compound & theory & remark & log10 of the high-pressure-limit rate constant (cm³ molecule⁻¹ s⁻¹) at 100 °C & log10 of the high-pressure-limit rate constant (cm³ molecule⁻¹ s⁻¹) at 200 °C & log10 of the high-pressure-limit rate constant (cm³ molecule⁻¹ s⁻¹) at 300 °C & log10 of the high-pressure-limit rate constant (cm³ molecule⁻¹ s⁻¹) at 400 °C \\
\hline
gas-phase ligand-exchange reaction NbF$_{5}$ + BCl$_{3}$ → NbClF$_{4}$ + BCl$_{2}$F & transition-state theory with Eckart tunneling on CCSD(T)//ωB97X-D3(BJ) & not checked against measurements; overstated, as the saddle lies below the reactants; its basis overbinds saddles with such heavy atoms, so the barrier is probably too low & -14.2 & -14.2 & -14.2 & -14.2 \\